Simulation summary

## the reaction CH2CHCHCH2* + O* → CH2CHCCH2* + OH* on Ir(111)
harmonic transition-state theory on r²SCAN+rVV10//rev-vdW-DF2 results
remark: the same calculation in rev-vdW-DF2 missed its lab check on barriers; a lower path, on which other bonds change too, may exist
log10 of the forward rate constant in s⁻¹ at 200 °C, per site at unit coverages: -3.2
log10 of the forward rate constant in s⁻¹ at 300 °C, per site at unit coverages: -0.4
log10 of the forward rate constant in s⁻¹ at 400 °C, per site at unit coverages: 1.6
base-10 logarithm of the per-site reverse rate constant in s⁻¹ at 300 °C and unit coverages: -2.0

## Al(CH₃CH(CH₂)CH₃)(Me-amd)* → Al(Me-amd)* + CH₃CH(CH₂)CH₃* on the Al/Co-terminated CoAl(110) surface, Me-amd: N,N'-dimethylacetamidinate
harmonic transition-state theory on RPBE//rev-vdW-DF2 results
log10 of the forward rate constant in s⁻¹ at 200 °C: 12.2
log10 of the forward rate constant in s⁻¹ at 300 °C: 12.6
log10 of the forward rate constant in s⁻¹ at 400 °C: 12.8
base-10 logarithm of the per-site reverse rate constant in s⁻¹ at 300 °C and unit coverages: 6.4

## decomposition of surface-bound CH₂CH(CH₂)O to surface-bound CH₂CHCH₂ and oxygen adatom on Mo(111)
harmonic transition-state theory on r²SCAN+rVV10//rev-vdW-DF2 results
remark: the same calculation in rev-vdW-DF2 missed its lab check on barriers
log10 of the forward rate constant in s⁻¹ at 200 °C: 8.9
log10 of the forward rate constant in s⁻¹ at 300 °C: 9.7
log10 of the forward rate constant in s⁻¹ at 400 °C: 10.3
base-10 logarithm of the per-site reverse rate constant in s⁻¹ at 300 °C and unit coverages: -2.6

## reaction Ru(acac)(CO)2* → Ru(acac)(CO)* + CO* on Ru(10-15), acac: acetylacetonate
harmonic transition-state theory on optB88-vdW//rev-vdW-DF2 results
remark: the same calculation in rev-vdW-DF2 missed its lab check on barriers; the barrier may be too low, as DFT didn't follow the whole path
log10 of the forward rate constant in s⁻¹ at 200 °C: 8.1
log10 of the forward rate constant in s⁻¹ at 300 °C: 8.6
log10 of the forward rate constant in s⁻¹ at 400 °C: 9.0
base-10 logarithm of the per-site reverse rate constant in s⁻¹ at 300 °C and unit coverages: 5.4

## scission of surface-bound SiF₂CH₃ into surface-bound CH₃ and SiF₂ on W(110)
harmonic transition-state theory on r²SCAN+rVV10//rev-vdW-DF2 results
remark: the same calculation in rev-vdW-DF2 missed its lab check on barriers
log10 of the forward rate constant in s⁻¹ at 200 °C: 6.6
log10 of the forward rate constant in s⁻¹ at 300 °C: 7.6
log10 of the forward rate constant in s⁻¹ at 400 °C: 8.3
base-10 logarithm of the per-site reverse rate constant in s⁻¹ at 300 °C and unit coverages: 4.4

## HCN* → CH* + N* on the Si-terminated C54-TiSi₂(111) surface
harmonic transition-state theory on optB88-vdW//rev-vdW-DF2 results
remark: the same calculation in rev-vdW-DF2 missed its lab check on barriers
log10 of the forward rate constant in s⁻¹ at 200 °C: 2.2
log10 of the forward rate constant in s⁻¹ at 300 °C: 4.1
log10 of the forward rate constant in s⁻¹ at 400 °C: 5.5
base-10 logarithm of the per-site reverse rate constant in s⁻¹ at 300 °C and unit coverages: -3.4
log10 γ at 300 °C, γ = reaction probability per gas-surface collision: 0.0

## the reaction CHCHCHCHC* → CCHCHCHC* + H* on Rh(111)
harmonic transition-state theory on optB88-vdW//rev-vdW-DF2 results
remark: the same calculation in rev-vdW-DF2 missed its lab check on barriers
log10 of the forward rate constant in s⁻¹ at 200 °C: 10.2
log10 of the forward rate constant in s⁻¹ at 300 °C: 10.8
log10 of the forward rate constant in s⁻¹ at 400 °C: 11.3
base-10 logarithm of the per-site reverse rate constant in s⁻¹ at 300 °C and unit coverages: 7.5

## the reaction MoN(CO)3* → MoN(CO)2* + CO* on Mo/N-terminated β-Mo2N(001)
harmonic transition-state theory on RPBE//rev-vdW-DF2 results
remark: no saddle, and the path may rise further
log10 of the forward rate constant in s⁻¹ at 200 °C: 7.8
log10 of the forward rate constant in s⁻¹ at 300 °C: 8.7
log10 of the forward rate constant in s⁻¹ at 400 °C: 9.3
base-10 logarithm of the per-site reverse rate constant in s⁻¹ at 300 °C and unit coverages: 5.8

## ALD surface step Ti(CH₃)F₃* + H* → TiF₃* + CH₄* on the Al-terminated γ-TiAl(110) slab
harmonic transition-state theory on rev-vdW-DF2 results
remark: this method missed its lab check on barriers; a much lower path may exist
log10 of the forward rate constant in s⁻¹ at 200 °C, per site at unit coverages: -1.0
log10 of the forward rate constant in s⁻¹ at 300 °C, per site at unit coverages: 1.6
log10 of the forward rate constant in s⁻¹ at 400 °C, per site at unit coverages: 3.4
base-10 logarithm of the per-site reverse rate constant in s⁻¹ at 300 °C and unit coverages: 3.8

## cleavage of hydrogen from surface-bound CH₃OH, with CH₃O and H both staying adsorbed, on tetragonal MoSi₂(112) terminated by silicon
harmonic transition-state theory on rev-vdW-DF2 results
remark: this method missed its lab check on barriers
log10 of the forward rate constant in s⁻¹ at 200 °C: 10.0
log10 of the forward rate constant in s⁻¹ at 300 °C: 10.5
log10 of the forward rate constant in s⁻¹ at 400 °C: 10.8
base-10 logarithm of the per-site reverse rate constant in s⁻¹ at 300 °C and unit coverages: -1.9
log10 γ at 300 °C, γ = reaction probability per gas-surface collision: -0.4

## formation of Ta(NH)* and HF* from Ta(NH)F* and H* on the nitrogen-terminated (101̄1) facet of ε-TaN
harmonic transition-state theory on optB88-vdW//rev-vdW-DF2 results
remark: the same calculation in rev-vdW-DF2 missed its lab check on barriers; a reactant or product has no intact minimum
log10 of the forward rate constant in s⁻¹ at 200 °C, per site at unit coverages: -27.2
log10 of the forward rate constant in s⁻¹ at 300 °C, per site at unit coverages: -19.9
log10 of the forward rate constant in s⁻¹ at 400 °C, per site at unit coverages: -14.9

## dissociation of adsorbed CH₂CHCHC into adsorbed CHCHCHC and H on the Co/Si-terminated CoSi(100) surface
harmonic transition-state theory on rev-vdW-DF2 results
remark: this method missed its lab check on barriers
log10 of the forward rate constant in s⁻¹ at 200 °C: 9.8
log10 of the forward rate constant in s⁻¹ at 300 °C: 10.3
log10 of the forward rate constant in s⁻¹ at 400 °C: 10.7
base-10 logarithm of the per-site reverse rate constant in s⁻¹ at 300 °C and unit coverages: 9.0